PBEsol at r2SCAN's lattice run on zinc-blende GaAs [F-43m], As on Ga's site next to B on Ga's site, charge +1, Cs symmetry, local vibrational mode: the 2nd highest of 3 finished: harmonic vibrational frequency (64-site supercell, single k-point) = 492 cm-1
PBEsol at r2SCAN's lattice run on MgO, boron–fluorine defect pair (B_Mg–F_O), charge +2, Cs symmetry, local vibrational mode: the 2nd highest of 4 (remark: its lab check passed, but had no case like this) finished: harmonic frequency ω = 1135 cm-1
PBEsol run on amorphous InGaZnO4 with 6.9 OH per nm², band of the Si-H stretch of SiH2 bonded to N and O (the lower in wavenumber of 2 such; one mode per cell) at the reacting site before the step O-SiH2(NEt2)* + H2O → O-SiH2(OH)* + HNEt2 (earlier: SiH2(NEt2)2 binds at O-H and loses NEt2 as HNEt2), 1.2 nm² cell (remark: such values missed their lab check in r2SCAN+rVV10; one small patch, and a learned potential made the glass) finished: harmonic frequency ω = 2052 cm-1
r2SCAN+rVV10 run on clean Si(001)-2×1, gain peak (mostly the Sn-H stretch of SnH bonded to three Si) in the infrared difference spectrum (after less before, reacting groups only, field normal to the surface, 20 cm-1 line width) of the step GeH4(g) → GeH3* + H* (at the two atoms of one dimer (bare Si and bare Sn)), 2.4 nm² cell (remark: the product may have lower forms) finished: harmonic frequency ω = 1869 cm-1
PBEsol run on α-cristobalite SiO2(101) with 4.9 single silanols per nm², band of the O-H stretch of hydrogen-bonded OH bonded to Si (the 3rd highest in wavenumber of 3 such; one mode per cell) at the reacting site after the step O-H* + Si(nPr)(OMe)3 → O-Si(OMe)3* + C3H8, 1.6 nm² cell (remark: such values missed their lab check in r2SCAN+rVV10; the product may have lower forms) finished: harmonic frequency ω = 3108 cm-1
r2SCAN+rVV10 run on clean Mo(110), gain peak (mostly the antisymmetric deformation of CH3 bonded to three Mo) in the infrared difference spectrum (after less before, reacting groups only, field normal to the surface, 20 cm-1 line width) of the step GaMe3 → GaMe2* + Me*, in-plane cell area of 1.1 nm² (remark: such values missed their lab check in r2SCAN+rVV10; the product may have lower forms) finished: harmonic frequency ω = 1291 cm-1
PBEsol run on β-phase Si3N4 (0001) surface with areal densities of 6.0 NH2/nm² and 6.0 NH/nm², band of the umbrella of CH3 bonded to N (2 modes per cell) at the reacting site after the step N-Hf(NH2)(NMe2)2* + NH3 → N-Hf(NH2)2(NMe2)* + HNMe2 (earlier: Hf(NMe2)4 binds at N-H and loses NMe2 as HNMe2, then NH3 replaces the grafted group's NMe2 with NH2, releasing HNMe2), in-plane cell area of 1.5 nm² (remark: such values missed their lab check in r2SCAN+rVV10; another conformer than in r2SCAN+rVV10; the product may have lower forms) finished: mean harmonic wavenumber weighted by IR intensity = 1387 cm-1
PBEsol at r2SCAN's lattice run on monoclinic ZrO2 [P21/c], Si on Zr's site next to interstitial F, charge -1, C1 symmetry, local vibrational mode: the 3rd highest of 4 (remark: its lab check passed, but had no case like this) finished: harmonic frequency ω = 937 cm-1
rev-vdW-DF2 run on clean Ru(0001), band of the Ru-C stretch of CH bonded to two C and Ru (mixed with the skeletal bend at CH bonded to two C and Ru; one mode per cell) at the reacting site before the step C5H5* → C5H4* + H* (earlier: Cp is adsorbed alone), in-plane cell area of 1.0 nm² (remark: such values missed their lab check in r2SCAN+rVV10) finished: harmonic frequency ω = 383 cm-1
r2SCAN run on wurtzite GaN [P63mc], Ca on Ga's site next to interstitial F, charge -1, C1 symmetry, local vibrational mode: the 9th highest of 9, in a phonon gap (remark: its lab check passed, but had no case like this) finished: harmonic frequency ω = 351 cm-1
HSE06 at r2SCAN's lattice run on zinc-blende ZnS [F-43m], Al on Zn's site next to a vacancy of Zn, charge -1, Cs symmetry, local vibrational mode: the 3rd highest of 5 found about its light atoms (remark: the defect has a further local mode, which wasn't calculated) finished: harmonic vibrational frequency (64-site supercell, single k-point) = 419 cm-1
r2SCAN+rVV10 run on AlN(10-10) with 1 ML OH atop surface Al and 1 ML H atop surface N (one per site), gain peak (mostly the antisymmetric deformation of CH3 bonded to Si) in the infrared difference spectrum (after less before, reacting groups only, field normal to the surface, 20 cm-1 line width) of the step O-H* + SiMe3(NMe2) → O-SiMe3* + HNMe2, in-plane cell area of 0.9 nm² (remark: the product may have lower forms) finished: harmonic frequency ω = 1466 cm-1